Calculated properties

Compound & Space group & Method & Result \\
\hline
Ag2CuSc8 & C2/m, #12 & r2SCAN & number of electrons in occupied 3d states per Sc atom 1.9; occupied Sc 3d band centre relative to E_F -1.09 eV; number of electrons in occupied 3d states per Cu atom 9.7; occupied Cu 3d band centre relative to E_F -3.32 eV; number of electrons in occupied 4d states per Ag atom 9.7; occupied Ag 4d band centre relative to E_F -5.45 eV \\
In2RuZr6 & P-62m, #189 & r2SCAN & number of electrons in occupied 5p states per In atom 2.5; occupied In 5p band centre relative to E_F -2.08 eV \\
Al4FeLu2Ge2 & I4/mmm, #139 & r2SCAN & number of electrons in occupied 5d states per Lu atom 2.4; occupied Lu 5d band centre relative to E_F -2.84 eV; number of electrons in occupied 4f states per Lu atom 14; occupied Lu 4f band centre relative to E_F -5.04 eV; number of electrons in occupied 3d states per Fe atom 7.2; occupied Fe 3d band centre relative to E_F -1.71 eV \\
C10H12Br4CoN2 & P-1, #2 & r2SCAN+rVV10 & number of electrons in occupied 2p states per C atom 2.6; occupied C 2p band center relative to the valence band maximum -5.86 eV; number of electrons in occupied 4p states per Br atom 5.6; occupied Br 4p band center relative to the valence band maximum -2.01 eV \\
PtBa4SBr2 & P2/m, #10 & r2SCAN+rVV10 & number of electrons in occupied 4p states per Br atom 5.8; occupied Br 4p band centre relative to E_F -5.92 eV \\
SrIr6In12 & R-3m & r2SCAN & number of electrons in occupied 5d states per Ir atom 8.2; occupied Ir 5d band centre relative to E_F -2.23 eV; number of electrons in occupied 5s states per In atom 1.1; occupied In 5s band centre relative to E_F -5.84 eV; number of electrons in occupied 5p states per In atom 2.0; occupied In 5p band centre relative to E_F -3.48 eV \\
Tl2AgI3 & R-3 & r2SCAN+rVV10 & number of electrons in occupied 6s states per Tl atom 1.9; occupied Tl 6s band center relative to the valence band maximum -4.07 eV; number of electrons in occupied 6p states per Tl atom 1.0; number of electrons in occupied 4d states per Ag atom 9.9; occupied Ag 4d band center relative to the valence band maximum -2.84 eV; number of electrons in occupied 5p states per I atom 5.3 \\
C12H9N3O2S & P-1, #2 & r2SCAN+rVV10 & number of electrons in occupied 2p states per C atom 2.6; occupied C 2p band center relative to the valence band maximum -5.62 eV; number of electrons in occupied 1s states per H atom 0.7; occupied H 1s band center relative to the valence band maximum -6.49 eV; number of electrons in occupied 2p states per O atom 4.3; occupied O 2p band center relative to the valence band maximum -6.10 eV \\
GaFe2La & Pmma, #51 & r2SCAN & number of electrons in occupied 4s states per Ga atom 1.3; occupied Ga 4s band centre relative to E_F -6.50 eV; number of electrons in occupied 4p states per Ga atom 2.3; occupied Ga 4p band centre relative to E_F -2.20 eV \\
Tl3ScSb2S6 & C2/m & r2SCAN+rVV10 & number of electrons in occupied 6s states per Tl atom 1.9; occupied Tl 6s band center relative to the valence band maximum -4.67 eV; number of electrons in occupied 6p states per Tl atom 1.0; number of electrons in occupied 3d states per Sc atom 1.6; number of electrons in occupied 5s states per Sb atom 1.9; occupied Sb 5s band center relative to the valence band maximum -7.96 eV \\
Ga9Rh2 & P21/c, #14 & r2SCAN & number of electrons in occupied 4d states per Rh atom 8.3; occupied Rh 4d band centre relative to E_F -3.38 eV; number of electrons in occupied 4s states per Ga atom 1.1; occupied Ga 4s band centre relative to E_F -6.32 eV; number of electrons in occupied 4p states per Ga atom 1.9; occupied Ga 4p band centre relative to E_F -4.20 eV \\
Mn2AtCl3 & P-3m1, #164 & r2SCAN+U+rVV10 & number of electrons in occupied 3d states per Mn atom 5.2; occupied Mn 3d band center relative to the valence band maximum -3.73 eV; number of electrons in occupied 6p states per At atom 5.4; occupied At 6p band center relative to the valence band maximum -1.47 eV; number of electrons in occupied 3p states per Cl atom 5.6; occupied Cl 3p band center relative to the valence band maximum -3.49 eV \\
C10H22MnN4O16P4 & P-1, #2 & r2SCAN+U+rVV10 & number of electrons in occupied 2p states per C atom 2.7; occupied C 2p band center relative to the valence band maximum -6.21 eV; number of electrons in occupied 3p states per P atom 1.3; occupied P 3p band center relative to the valence band maximum -6.59 eV; number of electrons in occupied 2p states per O atom 5.0; occupied O 2p band center relative to the valence band maximum -4.47 eV \\
C8H20N2O9 & C2/c, #15 & r2SCAN+rVV10 & number of electrons in occupied 2p states per C atom 2.5; occupied C 2p band center relative to the valence band maximum -4.96 eV; number of electrons in occupied 1s states per H atom 0.6; occupied H 1s band center relative to the valence band maximum -5.61 eV; number of electrons in occupied 2p states per O atom 4.7; occupied O 2p band center relative to the valence band maximum -3.42 eV \\
CuRhSr & Imma, #74 & r2SCAN & number of electrons in occupied 4d states per Rh atom 8.8; occupied Rh 4d band centre relative to E_F -1.91 eV; number of electrons in occupied 3d states per Cu atom 9.8; occupied Cu 3d band centre relative to E_F -2.96 eV \\
MgSr5Ba2 & Pbam, #55 & r2SCAN & number of electrons in occupied 5p states per Ba atom 6.0; occupied Ba 5p band centre relative to E_F -14.49 eV \\